First-principles data

Mn2FePtPd2 (space group P4mm) was studied in PBEsol+DMFT (remark: not the ground state), where its largest persistent d-electron local moment in the paramagnet equals 3.890 Bohr magnetons and its highest instantaneous on-site magnetic moment of the d electrons equals 3.986 Bohr magnetons.

tetragonal Al1 Co3 Ti2 (space group P4/mmm) ((001) in-plane biaxial strain of -2.25%) was studied in PBEsol+DMFT, where its largest persistent d-electron local moment in the paramagnet equals 0.459 Bohr magnetons, its highest instantaneous on-site magnetic moment of the d electrons equals 1.609 Bohr magnetons and its quasiparticle mass renormalization equals 1.530.

Y2WCo2 (space group Immm) was studied in PBEsol+DMFT, where its largest persistent d-electron local moment in the paramagnet equals 0.127 Bohr magnetons, its highest instantaneous on-site magnetic moment of the d electrons equals 1.453 Bohr magnetons and its quasiparticle mass renormalization equals 1.152.

Within PBEsol+DMFT, tetragonal Fe1 Ir3 (space group I4/mmm) is found to have a largest persistent d-electron local moment in the paramagnet of 1.527 Bohr magnetons, a highest instantaneous on-site magnetic moment of the d electrons of 2.292 Bohr magnetons and a quasiparticle mass renormalization of 2.092.

Within PBEsol+DMFT, orthorhombic Al2 Co1 Ga1 Ge1 Sc3 Sn1 (space group Ima2) is found to have a largest persistent d-electron local moment in the paramagnet of 0.096 Bohr magnetons, a highest instantaneous on-site magnetic moment of the d electrons of 1.388 Bohr magnetons and a quasiparticle mass renormalization of 1.069.

tetragonal Al3 Cr4 Nb1 (space group P4/mmm) was studied in PBEsol+DMFT, where its largest persistent d-electron local moment in the paramagnet equals 2.871 Bohr magnetons and its highest instantaneous on-site magnetic moment of the d electrons equals 3.262 Bohr magnetons.

Within PBEsol+DMFT, tetragonal Co2 Rh1 Sc3 (space group I4/mmm) (P = 4.5 GPa) is found to have a largest persistent d-electron local moment in the paramagnet of 0.240 Bohr magnetons, a highest instantaneous on-site magnetic moment of the d electrons of 1.424 Bohr magnetons and a quasiparticle mass renormalization of 1.409.

FeNi4In5 (space group P4/mmm) was studied in PBEsol+DMFT, where its largest persistent d-electron local moment in the paramagnet equals 1.683 Bohr magnetons, its highest instantaneous on-site magnetic moment of the d electrons equals 2.198 Bohr magnetons and its quasiparticle mass renormalization equals 2.717.

Within PBEsol+DMFT, orthorhombic Bi4 Ti1 (space group Ibam) is found to have a largest persistent d-electron local moment in the paramagnet of 0.217 Bohr magnetons, a highest instantaneous on-site magnetic moment of the d electrons of 1.673 Bohr magnetons and a quasiparticle mass renormalization of 1.104.

Within PBEsol+DMFT, Ba4NiAsO8 (space group Cmmm) (on the lattice of Ba4NiSbO8) is found to have a largest persistent d-electron local moment in the paramagnet of 1.088 Bohr magnetons and a highest instantaneous on-site magnetic moment of the d electrons of 1.413 Bohr magnetons.

TiBr2Cl (space group Amm2) (+1% biaxial strain in the (100) plane) was studied in PBEsol+DMFT, where its largest persistent d-electron local moment in the paramagnet equals 0.537 Bohr magnetons, its highest instantaneous on-site magnetic moment of the d electrons equals 1.437 Bohr magnetons and its quasiparticle mass renormalization equals 1.652.

Within PBEsol+DMFT, orthorhombic In3 Pb1 Ru2 (space group Fmmm) is found to have a largest persistent d-electron local moment in the paramagnet of 0.095 Bohr magnetons, a highest instantaneous on-site magnetic moment of the d electrons of 1.457 Bohr magnetons and a quasiparticle mass renormalization of 1.126.

Ti6PdSn (space group P3) was studied in PBEsol+DMFT, where its largest persistent d-electron local moment in the paramagnet equals 0.208 Bohr magnetons, its highest instantaneous on-site magnetic moment of the d electrons equals 1.679 Bohr magnetons and its quasiparticle mass renormalization equals 1.230.

Within PBEsol+DMFT, orthorhombic Mn2 Ni5 Si1 (space group Pbam) is found to have a largest persistent d-electron local moment in the paramagnet of 3.526 Bohr magnetons and a highest instantaneous on-site magnetic moment of the d electrons of 3.678 Bohr magnetons.

tetragonal O5 Ti4 (space group I4/m) ((001) in-plane biaxial strain of +2%) was studied in PBEsol+DMFT, where its largest persistent d-electron local moment in the paramagnet equals 0.200 Bohr magnetons, its highest instantaneous on-site magnetic moment of the d electrons equals 1.435 Bohr magnetons and its quasiparticle mass renormalization equals 1.389.

rhombohedral Co2 S1 Se2 (space group R-3m) was studied in PBEsol+DMFT, where its largest persistent d-electron local moment in the paramagnet equals 0.237 Bohr magnetons, its highest instantaneous on-site magnetic moment of the d electrons equals 1.385 Bohr magnetons and its quasiparticle mass renormalization equals 1.478.

cubic Cu1 Ru1 Sc1 Sn1 (space group F-43m) was studied in PBEsol+DMFT, where its largest persistent d-electron local moment in the paramagnet equals 0.174 Bohr magnetons, its highest instantaneous on-site magnetic moment of the d electrons equals 1.441 Bohr magnetons and its quasiparticle mass renormalization equals 1.126.

Na2MnSiSe4 (space group P-4) (+0.5% biaxial strain in the (100) plane) was studied in PBEsol+DMFT, where its largest persistent d-electron local moment in the paramagnet equals 4.757 Bohr magnetons and its highest instantaneous on-site magnetic moment of the d electrons equals 4.783 Bohr magnetons.

Within PBEsol+DMFT, orthorhombic Cu2 S1 Se3 Zn2 (space group Cmmm) is found to have a largest persistent d-electron local moment in the paramagnet of 0.020 Bohr magnetons, a highest instantaneous on-site magnetic moment of the d electrons of 0.452 Bohr magnetons and a quasiparticle mass renormalization of 1.011.

Within PBEsol+DMFT, tetragonal Fe1 In5 Rh4 (space group P4/mmm) (fixed FeCo4In5 cell) is found to have a largest persistent d-electron local moment in the paramagnet of 0.987 Bohr magnetons, a highest instantaneous on-site magnetic moment of the d electrons of 1.911 Bohr magnetons and a quasiparticle mass renormalization of 1.741.

tetragonal Co1 Sn1 Te4 Tl2 (space group I-42m) was studied in PBEsol+DMFT, where its largest persistent d-electron local moment in the paramagnet equals 2.849 Bohr magnetons and its highest instantaneous on-site magnetic moment of the d electrons equals 2.890 Bohr magnetons.

Within PBEsol+DMFT, hexagonal manganese carbodiimide (space group P-6m2) is found to have a largest persistent d-electron local moment in the paramagnet of 4.729 Bohr magnetons and a highest instantaneous on-site magnetic moment of the d electrons of 4.757 Bohr magnetons.

Within PBEsol+DMFT, Ti2Ir3Ni2Al3 (space group P4mm) is found to have a largest persistent d-electron local moment in the paramagnet of 0.209 Bohr magnetons, a highest instantaneous on-site magnetic moment of the d electrons of 1.597 Bohr magnetons and a quasiparticle mass renormalization of 1.179.

Within PBEsol+DMFT, orthorhombic Cd2 Cu3 Ni3 (space group Pmmm) is found to have a largest persistent d-electron local moment in the paramagnet of 0.184 Bohr magnetons, a highest instantaneous on-site magnetic moment of the d electrons of 0.949 Bohr magnetons and a quasiparticle mass renormalization of 1.535.

rhombohedral Fe3 Ga4 Mn1 (space group R3) was studied in PBEsol+DMFT, where its largest persistent d-electron local moment in the paramagnet equals 2.611 Bohr magnetons and its highest instantaneous on-site magnetic moment of the d electrons equals 3.001 Bohr magnetons.

trigonal Nb2 Se4 Te2 Zr1 (space group P-3m1) was studied in PBEsol+DMFT, where its largest persistent d-electron local moment in the paramagnet equals 0.247 Bohr magnetons, its highest instantaneous on-site magnetic moment of the d electrons equals 1.754 Bohr magnetons and its quasiparticle mass renormalization equals 1.172.

Within PBEsol+DMFT, PbFe2F6 (space group P-31m) is found to have a largest persistent d-electron local moment in the paramagnet of 3.917 Bohr magnetons and a highest instantaneous on-site magnetic moment of the d electrons of 3.928 Bohr magnetons.

Within PBEsol+DMFT, monoclinic Fe2 Pd7 Pt3 (space group C2/m) ([010]–[100] shear strain: +5.4%) is found to have a largest persistent d-electron local moment in the paramagnet of 2.976 Bohr magnetons and a highest instantaneous on-site magnetic moment of the d electrons of 3.097 Bohr magnetons.

Within PBEsol+DMFT, orthorhombic niobium nitride (space group Cmcm) is found to have a largest persistent d-electron local moment in the paramagnet of 0.084 Bohr magnetons, a highest instantaneous on-site magnetic moment of the d electrons of 1.590 Bohr magnetons and a quasiparticle mass renormalization of 1.103.

hexagonal Fe3 Ni1 (space group P63/mmc) (P = 8 GPa) was studied in PBEsol+DMFT, where its largest persistent d-electron local moment in the paramagnet equals 0.874 Bohr magnetons, its highest instantaneous on-site magnetic moment of the d electrons equals 1.974 Bohr magnetons and its quasiparticle mass renormalization equals 2.158.

Zr6AlCrO2 (space group Amm2) (at 8 GPa) was studied in PBEsol+DMFT, where its largest persistent d-electron local moment in the paramagnet equals 0.582 Bohr magnetons, its highest instantaneous on-site magnetic moment of the d electrons equals 2.164 Bohr magnetons and its quasiparticle mass renormalization equals 1.133.

Within PBEsol+DMFT, tetragonal Fe4 Ni1 Pt3 (space group I4/mmm) is found to have a largest persistent d-electron local moment in the paramagnet of 2.463 Bohr magnetons and a highest instantaneous on-site magnetic moment of the d electrons of 2.736 Bohr magnetons.